Computed values

When the reaction O-TaCl3(OH)* + H2O → O-TaCl2(OH)2* + HCl (co-reactant's ligand exchange; following O-H* + TaCl5 → O-TaCl4* + HCl and then O-TaCl4* + H2O → O-TaCl3(OH)* + HCl; the grafted Ta is bonded to one O and one OH of the surface) on α-cristobalite SiO2(101) with 4.9 single silanols per nm² (1.63 nm² cell) is calculated with HSE06-D3(BJ)//r2SCAN+rVV10 with a ωB97M-V cluster correction (remark: r2SCAN+rVV10 missed its lab check on barriers; no saddle was found), the E_act (adsorbed reactants → TS) is 1.10 eV and the overall barrier height including desorption, max(E_j − E_i) over all states i and later states j is 1.10 eV.